{"formula": "(2×1)-reconstructed silicon (100) surface with one hydrogen atom bonded to each dimer atom", "case": "one impact of a neutral 25 eV Ar atom, incident along the normal, on a line that passes 1.92 Å from Si 1.2 Å below the top and 0.14 Å from Si 2.5 Å below the top, slab at 0 K", "xc": "r2SCAN molecular dynamics", "remark": "one trajectory, not a mean", "minimum projectile–H separation during the impact [Å]": 2.75, "minimum projectile–Si separation during the impact [Å]": 1.60, "peak recoil kinetic energy of any single Si atom in the slab [eV]": 12.11, "peak recoil kinetic energy of any single H atom in the slab [eV]": 0.16}